Simulation summary

| crystal | symmetry | system | theory | remark | ΔE_sub [eV] |
|---|---|---|---|---|---|
| La3Pt3Ge | P-1 | Zn replacing Ge, on 1 of 4 sublattice sites | DFT (PBEsol) | - | 0.55 |
| Y5Si3 | Fmmm | Ge substituting for Si (10-fold site), 1 in 12 | DFT (r2SCAN) | - | -0.42 |
| TaCrGaC | P-3m1 | Si replacing C (next to 6 Cr), on 1 of 8 sublattice sites | DFT (r2SCAN) | doubtful: the cells may be in different spin or electronic states, so their differences needn't come from the stated change | 0.72 |
| delta-Pd2Al3 | - | W replacing Pd, on 1 of 18 sublattice sites | rev-vdW-DF2 | doubtful: it includes the strain energy of another functional's geometry | 3.53 |
| ThCuAsO | P4/nmm | Y replacing Th, on 1 of 8 sublattice sites | DFT (PBEsol) | - | 0.37 |
| BaMg2SbBi | P3m1 | P replacing Sb, on 1 of 9 sublattice sites | hybrid DFT (HSE06) | - | -0.01 |
| Ba2Au4Ga3Sb | P-4m2 | As replacing Sb, on 1 of 4 sublattice sites | PET-MAD-S 1.6 (machine-learned potential) | - | 0.15 |
| Ni2SiO4 | Fd-3m | B substituting for Ni, 1 in 8 | r2SCAN+rVV10 | doubtful: it includes the strain energy of another functional's geometry | 1.34 |
| double perovskite Ba2CaReO6 | Fm-3m | La replacing Ba, on 1 of 8 sublattice sites | r2SCAN+SOC | - | -0.30 |
| WPt2 | Immm | Zr replacing W, on 1 of 9 sublattice sites | r2SCAN+SOC | doubtful: it includes the strain energy of another functional's geometry | -2.18 |
| Rh2Pd | I4/mmm | Ru replacing Rh, on 1 of 18 sublattice sites | AM05 | doubtful: it includes the strain energy of another functional's geometry | 0.00 |
| stannite CuZn2InS4 | I-42m | Ga substituting for Zn, 1 in 8 | DFT (PBEsol) | - | 1.27 |
| Mg4Ag3Ga | P4/mmm | Cd replacing Ag (site 2 of 2), on 1 of 12 sublattice sites | DFT (r2SCAN) | - | 0.28 |
| In3SeF7 | - | Cl replacing F (site 1 of 3) in a sheet, on 1 of 21 sublattice sites | DFT (r2SCAN) | - | 1.46 |
| MgZn2S2Te | Imm2 | Ca replacing Mg, on 1 of 5 sublattice sites | DFT (r2SCAN) | - | -0.74 |
| V3S4 | P6_3/m | Cl replacing S (4-fold site), on 1 of 16 sublattice sites | PET-OMat-S (machine-learned potential) | - | 0.25 |
| W5MoIr5Cu | Pm | Ta replacing W (site 5 of 5), on 1 of 10 sublattice sites | DFT-LDA | doubtful: it includes the strain energy of another functional's geometry | -0.54 |
| Ba3Ca3As2P4 | P-62m | Sb replacing As, on 1 of 6 sublattice sites | vdW-DF3-opt1 | doubtful: it includes the strain energy of another functional's geometry | 0.28 |
| NaPd3Ge2 | Imma | Co replacing Pd (site 2 of 2), on 1 of 18 sublattice sites | MACE-MPA-0 (machine-learned potential) | - | 0.98 |
| Ca5ZnO6 | C2/m | In substituting for Ca (site 3 of 3), 1 in 20 | DFT (PBEsol) | - | 4.65 |
| Mn4N3 | I4/mmm | Sn replacing Mn (5-fold site), on 1 of 20 sublattice sites | DFT (r2SCAN) | - | 3.19 |
| Rh3Bi2Se2 | C2/m | Cl substituting for Se, 1 in 8 | hybrid DFT (HSE06) | - | 0.35 |
| TiTaC2 | I4_1/amd | Si replacing C, on 1 of 16 sublattice sites | DFT-LDA | doubtful: it includes the strain energy of another functional's geometry | 3.67 |
| GaSe | - | Te replacing Se (site 1 of 3) in a sheet, on 1 of 18 sublattice sites | DFT (PBEsol) | - | 0.52 |
| D03 Fe3Al | - | Re replacing Fe (next to 8 Fe), on 1 of 24 sublattice sites | r2SCAN+rVV10 | doubtful: it includes the strain energy of another functional's geometry | 0.94 |
| Ga2AlB3As6 | P1 | Te substituting for As (site 5 of 6), 1 in 24 | mBEEF | doubtful: it includes the strain energy of another functional's geometry | 1.80 |
| MgPb4S2Se3 | Cm | Bi replacing Pb (site 4 of 4), on 1 of 12 sublattice sites | hybrid DFT (HSE06) | - | 1.27 |
| Y5ScN6 | C2/m | Hf replacing Y (site 3 of 3), on 1 of 15 sublattice sites | OFR2 | doubtful: it includes the strain energy of another functional's geometry | -0.93 |
| Ag3Cu | P4/nmm | Zn replacing Ag (site 3 of 3), on 1 of 24 sublattice sites | optPBE-vdW | doubtful: it includes the strain energy of another functional's geometry | -0.21 |
| HgGa4Sb4Te | R3m | As replacing Sb (site 3 of 4), on 1 of 16 sublattice sites | optB88-vdW | doubtful: it includes the strain energy of another functional's geometry | -0.18 |
| SnS2 | R-3m | Cr substituting for Sn (site 1 of 2), 1 in 12 | rVV10 | - | 0.05 |
| SrPt3P | C2/m | Al replacing Pt (12-fold site), on 1 of 18 sublattice sites | hybrid DFT (HSE06) | doubtful: it includes the strain energy of another functional's geometry | 0.15 |